Task: estimate the DFT (PBEsol) result for tetragonal C3 Nb4 [#139] (using the W₄C₃ cell parameters).
Answer: resistivity ρ at 300 K 31.2 μΩ cm

Q: What does DFT (PBEsol) give for orthorhombic Ni1 Pt1 Si2 [#26]?
A: The resistivity ρ at 300 K is 16.0 μΩ cm.

Task: estimate the r2SCAN meta-GGA result for ZrAgCu4 [F-43m].
Answer: resistivity ρ at 300 K 31.4 μΩ cm

Task: estimate the r2SCAN meta-GGA result for hexagonal Al4 Ca3 Ga2 [#189].
Answer: resistivity ρ at 300 K 31.7 μΩ cm